Computed values

Within r²SCAN+rVV10, Hf₂TiTe₆ [C2/m, monoclinic] is found to have a lowest optical phonon at the zone centre (negative if imaginary) of 44.30 cm⁻¹.

trirutile zinc tantalate (-3% uniaxial strain parallel to [001]) was studied in GGA-PBEsol, where its lowest optical phonon at the zone centre (negative if imaginary) equals 32.58 cm⁻¹, its mean electronic relative permittivity equals 5.606, its long-wavelength refractive index (mean over directions) equals 2.368 and its birefringence (extraordinary less ordinary index) equals 0.058.

Within r²SCAN, SrAl2PtPb [I4mm] is found to have a lowest optical phonon at the zone centre (negative if imaginary) of 62.34 cm⁻¹.

Ca₂AlF₈ [C2/m, monoclinic] (applied [100]–[010] shear of +4.5%) was studied in HSE, where its lowest optical phonon at the zone centre (negative if imaginary) equals 86.83 cm⁻¹.

Sr₄Te₃ [R-3m, rhombohedral] (under 0.5 GPa pressure) was studied in r²SCAN, where its lowest optical phonon at the zone centre (negative if imaginary) equals 38.96 cm⁻¹.

Nb2Co [I4/mcm] was studied in BEEF-vdW, where its lowest optical phonon at the zone centre (negative if imaginary) equals 135.6 cm⁻¹.

SrMg₂SnSi [I4mm, tetragonal] was studied in GGA-PBEsol, where its lowest optical phonon at the zone centre (negative if imaginary) equals 72.70 cm⁻¹, its resistivity from phonons at 300 K (in the basal plane) equals 47.72 μΩ cm, its resistivity from phonons at 300 K (along c) equals 44.32 μΩ cm, its electron-phonon coupling constant λ equals 0.398 and its electrons' mean free path at 300 K equals 6.801 nm.

Within PET-OMat-S (machine-learned potential), YTi5Al4 [P4/mmm] is found to have a lowest optical phonon at the zone centre (negative if imaginary) of 65.99 cm⁻¹.

Within r²SCAN, AgAuCu₂Sn₈ [I4/mmm, tetragonal] is found to have a lowest optical phonon at the zone centre (negative if imaginary) of 42.62 cm⁻¹.

Within PET-OMAD-S (machine-learned potential), LaAuInGa₂ [Imm2, orthorhombic] is found to have a lowest optical phonon at the zone centre (negative if imaginary) of 38.90 cm⁻¹.

Within GGA-PBEsol, Sr₃Sc₂O₆ [I4/mmm, tetragonal] is found to have a lowest optical phonon at the zone centre (negative if imaginary) of 63.32 cm⁻¹, a mean electronic relative permittivity of 4.093, a long-wavelength refractive index (mean over directions) of 2.023 and a birefringence (extraordinary less ordinary index) of -0.012.

TiAuCuZn [F-43m, cubic] was studied in HSE, where its lowest optical phonon at the zone centre (negative if imaginary) equals 109.0 cm⁻¹.

CsRbLi₂Te₂ [P4mm, tetragonal] (constrained to the CsRbLi₂Se₂ lattice) was studied in GGA-PBEsol, where its lowest optical phonon at the zone centre (negative if imaginary) equals 57.19 cm⁻¹, its mean electronic relative permittivity equals 5.241, its long-wavelength refractive index (mean over directions) equals 2.289 and its birefringence (extraordinary less ordinary index) equals -0.097.

CaAl2C2 [P-3m1] was studied in PET-MAD-S 1.6 (machine-learned potential), where its lowest optical phonon at the zone centre (negative if imaginary) equals 206.0 cm⁻¹, its mean lattice thermal conductivity at 300 K equals 28.11 W/(m K), its lattice thermal conductivity across the c axis at 300 K equals 32.38 W/(m K), its lattice thermal conductivity along the c axis at 300 K equals 19.59 W/(m K) and its mean lattice thermal conductivity at 300 K with a single isotope of each element equals 28.96 W/(m K).

SrZrO₂S [P4mm, tetragonal] was studied in r²SCAN, where its lowest optical phonon at the zone centre (negative if imaginary) equals 143.1 cm⁻¹, its mean lattice thermal conductivity at 300 K equals 13.96 W/(m K), its lattice thermal conductivity across the c axis at 300 K equals 16.30 W/(m K), its lattice thermal conductivity along the c axis at 300 K equals 9.282 W/(m K) and its mean lattice thermal conductivity at 300 K with a single isotope of each element equals 14.11 W/(m K).

Within GGA-PBEsol, CuAl₃P₂Se₂ [P-4m2, tetragonal] ((001) in-plane biaxial strain of -1%) is found to have a lowest optical phonon at the zone centre (negative if imaginary) of 59.15 cm⁻¹.